Computed values

## CaCu2SnSe4 in I222
r2SCAN results
ΔH_f: -0.71 eV per atom

## SrBe3O4 in P-62c
r2SCAN results
ΔH_f: -2.99 eV per atom

## hexagonal Cu4Sr3K in P-6m2
r2SCAN results
ΔH_f: -0.03 eV per atom

## rhombohedral Sr2GeC3H2 in R-3m
r2SCAN results
ΔH_f: -0.38 eV per atom

## tetragonal ZnSr2O2Cl2 in I4/mmm
r2SCAN+rVV10 results
ΔH_f: -2.64 eV per atom

## tetragonal TcZrHf in I4mm
r2SCAN results
ΔH_f: -0.32 eV per atom

## RbAgNb2O6 in R3m
r2SCAN results
ΔH_f: -2.37 eV per atom

## ScBO3 in C2/c
r2SCAN results
ΔH_f: -3.25 eV per atom